## sapphire (aluminum(III) oxide), oxygen self-interstitial paired with a germanium dopant on an aluminum site, charge -1, atom: Ge with 7 O at 1.86 to 2.27 Å, part of the defect
DFT (r2SCAN) results
Ge Bader charge q (ground state): 2.46 e

## gas-phase addition pathway from RuOF4 + BH3 to RuH(BH2O)F4
PBE0-D3(BJ)//ωB97X-D3(BJ) (ωB97X-V for some structures) results
remark: not checked against measurements; spin-contaminated; a species has a lower, rearranged form
ΔH of reaction at 298 K: -168.6 kJ mol⁻¹

## a-TiO2 (4.1 OH/nm²) bearing O-MoO2Cl* from O-H* + MoO2Cl2 → O-MoO2Cl* + HCl, reaction MoO2Cl* + H2 → MoHOCl(OH)*, A = 1.46 nm² per cell
r2SCAN+rVV10 results
remark: one patch of a glass that a learned potential made; the precursor's own reaction is doubtful
QTAIM charge of the reacting Mo atom at the transition state: 2.59 e
QTAIM charge of the reacting O atom at the transition state: -1.04 e

## N occupying the oxygen site in amorphous 3:2:1 In-Ga-Zn oxide, q = 0, d(N–Ga) = 1.89, 1.98 Å, d(N–In) = 2.23 Å
DFT (r2SCAN) results
remark: a learned potential made the glass
AIM charge q(N) of that atom: -1.18 e

## copper (Cu) (Fm-3m), (111) ISF
DFT (r2SCAN) results
remark: rough
expansion normal to the fault plane: 0.01 Å

## amorphous In-Ga-Zn oxide (In:Ga:Zn = 2:1:2), O atom (neighbours Ga at 1.81 Å (which has 5 O), Ga at 1.83 Å (3 O), Zn at 2.04 Å (5 O); 2.73 Å from the defect) at an O vacancy (charge +1; the missing O was bonded to 1 In and 2 Ga; nearest metals Ga at 1.6 Å, Ga at 2.0 Å, In at 2.5 Å, Zn at 3.4 Å and Zn at 3.5 Å)
HSE06 on r2SCAN geometries results
remark: a learned potential made the glass; the structure isn't a minimum in HSE06; it may ionize in a larger cell; this form is never the stable one in HSE06
s-orbital spin population in the atom's PAW sphere: 0.006 electrons
p contribution to the atom's net spin in its projector augmented-wave (PAW) sphere: 0.048 electrons

## dissociative attachment of a free electron to MnOF (gas phase, products MnO⁻ and F)
PBE0-D3(BJ)//ωB97X-D3(BJ) results
remark: not checked against measurements
0 K thermochemical limit for the reaction: 3.55 eV

## N dangling bond with three Ga back bonds close to the interface of HfO2 on (0001) GaN, interface 2: N-face GaN(000-1)/HfO2, depth into GaN: 1.3 Å, Fermi level: GaN VBM, reference: H2 molecule
HISS results
remark: one site in one model; not checked against measurements
defect formation energy from the H-passivated site, charge state 0: 2.46 eV
defect formation energy from the H-passivated site, charge state -1: 4.38 eV

## OH⁺ + HfF(OH)2 + 2e⁻ fragmentation channel of gas-phase HfF(OH)3 under electron impact
ωB97M-V//ωB97X-D3(BJ) results
remark: not checked against measurements
0 K thermochemical limit for the reaction: 18.69 eV

## α-cristobalite SiO2(101) with 4.9 single silanols per nm², band of the bend of OH bonded to Si (the highest in wavenumber of 3 such; one mode per cell) at the reacting site after the step O-SiH2I* + H2O → O-SiH2(OH)* + HI (earlier: SiH2I2 binds at O-H and loses I as HI), 1.6 nm² cell
DFT (PBEsol) results
remark: such values missed their lab check in r2SCAN+rVV10; the product may have lower forms
harmonic vibrational wavenumber ν̃: 1139 cm-1

## ZrO2:Ce (Pca2₁, Ce on 18.8% of cation sites), zero stress, single Zr26Ce6O64 SQS, single domain, axis 1 ∥ long axis, axis 3 ∥ P (fluorite reference)
r2SCAN+rVV10 results
remark: not checked against measurements
piezoelectric charge coefficient (d33): -3.1 pm/V
piezoelectric charge coefficient (d31): -0.6 pm/V
piezoelectric charge coefficient (d32): -3.0 pm/V
piezoelectric charge coefficient (d15): -1.4 pm/V
piezoelectric charge coefficient (d24): 10.0 pm/V
effective d33,f of a film clamped by its substrate, along c: -4.36 pm/V

## polar orthorhombic (Pca21) Hf0.5Zr0.5O2 with Gd on 12.5% of the cation sites, Ce on 6.25% of the cation sites and compensating vacancies on 3.12% of the O sites, stress-free, one quasi-random Hf13Zr13Gd4Ce2O62 cell
r2SCAN+rVV10 results
remark: the polar phase is strongly distorted; a more distorted form of the stress-free polar phase is lower
effective coordination number around Ce: 7.2
d_mean(Ce), bond length: 2.296 Å
effective coordination number around O: 3.3
d_mean(O), bond length: 2.160 Å